crystal	space group	method	minimum optical phonon frequency ω_min at the Γ point (imaginary modes negative) [cm⁻¹]
RbCuCl₂	P4/nmm, #129	r2SCAN meta-GGA	23.59